cubic lithium antimonide, (110)-oriented surface, 4.6 Å thick layer; TPSS; EA 2.7 eV [expt.: Li3Sb (hexagonal, P63/mmc): electron affinity 2.9 eV (n-type photocathode)]
cubic double perovskite Ba₂CaO₆Os, neutral vacancy on the Ba sublattice, 30 atoms per supercell; LDA (remark: doubtful); density of states N(E) averaged over approximately EF ± 0.4 eV 0.460 states/eV per atom
HfSSe₃Ti [Pm, #6]; PBE+D3(BJ); heat of formation -1.3 eV atom⁻¹
GeSiTi [C2/c, #15], (010)-oriented surface, 8.4 Å thick layer; PBEsol; electron work function 4.5 eV
GeO₄Sn₂Zn [Pm, #6], sheet, number of layers: 1; r²SCAN+rVV10; cleaving energy 0.4 J/m2
AsIZn₂ [P3m1, #156]; PBEsol (remark: without LO-TO splitting); highest-frequency Γ mode without LO–TO splitting 261 cm^-1
Au2CuSn3 [R-3c], (11-20) surface, 11.1 Å film; PBEsol; calculated VBM–CBM gap 0.0 eV
HfO₄Sn [P4̄2₁m, #113], (100)-oriented surface, 9.7 Å thick layer; PBE; average nearest-neighbor distance 2.029 angstrom; slab thickness between the outermost nuclei 9.357 angstrom; shortest interatomic distance d_min 1.986 angstrom
MoS₂Se₂W [Pm, #6]; SevenNet-l3i5+D3(BJ) (machine-learned potential); heat of formation -0.8 eV atom⁻¹
Ga4Al2P5As [Pmm2], Cd substituting for Ga (site 1 of 4), 25% Cd; PBEsol; a-axis lattice constant 3.877 angstrom; unit cell dimension b 3.879 angstrom; length of lattice vector c 16.99 angstrom; average bond length at the dopant site (4 nearest neighbors) 2.539 angstrom; relative change in mean atomic volume 3.232 %
Ge₃N₈Si₃ [P6̄, #174], substitutional Ga impurity at the Si site, site fraction 1/6; LDA; calculated largest eigenvalue gap in the neighborhood of the Fermi level 3.122 eV; calculated HOMO-LUMO energy gap ΔEHL 0.000 eV
Cs₂F₃H₃Pt [Fmm2, #42], (110)-oriented surface, 12.4 Å thick layer; PBEsol; EA 3.0 eV
thenardite (anhydrous sodium sulfate), (001)-oriented surface, 6.2 Å thick layer; LDA (remark: doubtful: it includes the strain energy of another functional's geometry); surface energy per unit area 0.5 J/m2
Al2SeS, sheet; HSE03 (remark: doubtful); EA 3.9 eV
α-tin [Fd3̄m, #227], (001)-oriented surface, 11.4 Å film with H-terminated surfaces; PBEsol; nucleus-to-nucleus film thickness excluding hydrogen atoms 9.661 angstrom; minimum interatomic distance excluding H atoms 2.802 angstrom
2H-tungsten disulphide; PET-OMAD-S (machine-learned potential) (remark: doubtful: it includes the strain energy of another functional's geometry); heat of formation -0.9 eV atom⁻¹ [expt.: formation enthalpy -259.41 kJ/mol, or -0.89619 eV/atom (298 K)]
GeSiTi₂ [Pmmm, #47], neutral antisite Ge on the Ti sublattice (site 2 of 2), 32 atoms per supercell; PBE; density of states N(E) averaged over approximately EF ± 0.4 eV 0.639 states/eV per atom
HfNbS₆Zr [Cm, #8], sheet, number of layers: 1; PBE+D3(BJ); average nearest-neighbor distance 2.506 angstrom; thickness between the outermost atoms 3.013 angstrom; a-axis lattice constant 3.518 angstrom; unit cell dimension b 18.35 angstrom
titania-II [Pbcn, #60], (100)-oriented surface, 6.8 Å thick layer; Buckingham (force field); surface energy per unit area 2.4 J/m2 [expt.: TiO2 (rutile, P42/mnm): mean surface energy 2.2 J/m² (calorimetry)]
HfMo [Cmmm, #65], (010)-oriented surface, 14.7 Å thick layer; rev-vdW-DF2; density of states N(E) averaged over approximately EF ± 0.2 eV 1.051 states/eV per atom
hcp copper [P6₃/mmc, #194], (101̄1)-oriented surface, 9.8 Å thick layer; MEAM (force field); surface energy per unit area 1.3 J/m2 [expt.: Cu (Fm-3m): mean surface energy 1.7 J/m² (solid-vapor)]
AlGa₃In₄Sb₈ [I4̄m2, #119]; PET-MAD-S 1.6+D3(BJ) (machine-learned potential); heat of formation -0.2 eV atom⁻¹
HfSi₂Ti [Pmc2₁, #26], (010)-oriented surface, 15.4 Å thick layer; WC; electron work function 4.0 eV
rocksalt zirconium monocarbide [Fm3̄m, #225], neutral vacancy on the Zr sublattice, 54 atoms per supercell; r2SCAN; average outward movement of the atoms coordinating the defect site 0.117 angstrom; greatest distance moved by any host atom 0.117 angstrom
Mg₂N₄SiSn [I4̄, #82], neutral vacancy on the Sn sublattice, relative to the pure elements, supercell of 32 atoms; PBE (remark: doubtful: it includes the strain energy of another functional's geometry); E_f 6.7 eV
CdHgTe₂ [P3m1, #156], (112̄0)-oriented surface, 4.6 Å thick layer; PBEsol; surface energy per unit area 0.2 J/m2
InN₅Sc₄ [I4/m, #87]; PBE; heat of formation -1.4 eV atom⁻¹
AgCl₆Rb₂Sb [Fm3̄m, #225]; LDA; heat of formation -1.4 eV atom⁻¹
GaInS₂ [P6̄m2, #187]; HSE06@PBE; calculated largest eigenvalue gap in the neighborhood of the Fermi level 1.757 eV; calculated HOMO-LUMO energy gap ΔEHL 1.757 eV
InO₈V₂Y [I4̄, #82]; PBE (remark: doubtful: it includes the strain energy of another functional's geometry); alloy formation enthalpy from the I41/a parent compounds YVO₄ and InVO₄ 5.380 meV/atom
AsNb₂P₃Ta₂ [C2, #5]; PBE; a-axis lattice constant 4.772 angstrom; unit cell dimension b 11.49 angstrom; length of lattice vector c 4.772 angstrom; β (conventional cell) 90.67 deg
MgGeN2 [P3m1], Ga substituting for Ge, under -0.5% of biaxial strain in the (0001) plane (on the ordered crystal's own axes), 1 in 9; PBE (remark: doubtful); total magnetization of the cell 0.990 μB; maximum spin magnetic moment on a single atom 0.239 μB